First-principles data

formula, symmetry, case, theory, remark, magnetic moment [Bohr magnetons per atom]
CrPt5, P4/mmm, "(110) surface, 3.8 Å film", r²SCAN, "doubtful: the cells may differ in a second way, such as a distortion that only some of them made, so their differences needn't come from the stated change", 0.42